Ni3Sn2Bi2 in No. 12 by DFT-LDA → density of states within about 0.2 eV of the Fermi level 0.458 states/eV per atom
η-AuSn4 in No. 68, (001) surface plane, 10.0 Å film by DFT (PBEsol) (remark: doubtful) → density of states within about 0.2 eV of the Fermi level 0.466 states/eV per atom
FePtSi4 in No. 166, (11-20) surface plane, 3.8 Å film by DFT (PBEsol) (remark: doubtful) → density of states within about 0.2 eV of the Fermi level 0.557 states/eV per atom
L12 PdNi3 by AM05 → density of states within about 0.2 eV of the Fermi level 1.776 states/eV per atom, mean Fermi velocity 2.495 10⁵ m/s, spin polarisation near the Fermi level -79.18 %, largest spin moment on one atom 0.716 μB
Pt3Au2Cu, (100) thin film, about 9 Å thick (on the ordered crystal's own axes), with In for the outermost Au by r2SCAN meta-GGA (remark: doubtful) → density of states within about 0.2 eV of the Fermi level 0.520 states/eV per atom
Al2MnCu in P4/mmm, (110) surface, 4.0 Å film by DFT (PBE) → density of states within about 0.2 eV of the Fermi level 0.517 states/eV per atom, spin polarisation near the Fermi level -44.72 %, largest spin moment on one atom 3.211 μB
In in No. 229, (111) surface plane, 6.6 Å film by DFT (PBEsol) (remark: doubtful) → density of states within about 0.2 eV of the Fermi level 0.557 states/eV per atom
PdNiGe2 in No. 31 by DFT (PBE) → density of states within about 0.2 eV of the Fermi level 0.306 states/eV per atom
fluorite-type TiH2 by RPBE → density of states within about 0.2 eV of the Fermi level 0.563 states/eV per atom, mean Fermi velocity 1.945 10⁵ m/s
Ag, (0001) film, about 7 Å thick by DFT (PBE) → density of states within about 0.2 eV of the Fermi level 0.279 states/eV per atom
CoNiSi2, (110) film, about 9 Å thick ({110} on the underlying tetragonal axes), with Cu for the outermost Co by DFT (PBEsol) → density of states within about 0.2 eV of the Fermi level 0.303 states/eV per atom
CoSi2, (110) thin film, about 9 Å thick by DFT (PBE) → density of states within about 0.2 eV of the Fermi level 0.547 states/eV per atom
FeCoNi2B2 in No. 42, (110) surface plane, 7.2 Å film by DFT (PBEsol) → density of states within about 0.2 eV of the Fermi level 0.904 states/eV per atom, spin polarisation near the Fermi level -45.19 %, largest spin moment on one atom 2.546 μB
LiGe in No. 88, (110) surface plane, 7.0 Å film by DFT (PBEsol) → density of states within about 0.2 eV of the Fermi level 0.316 states/eV per atom
Fe2TeSe in No. 166, (11-20) surface plane, 5.5 Å film by RPBE (remark: doubtful) → density of states within about 0.2 eV of the Fermi level 1.442 states/eV per atom
B2 HfRu in No. 221, (110) surface plane, 9.1 Å film by DFT (PBE) → density of states within about 0.2 eV of the Fermi level 0.595 states/eV per atom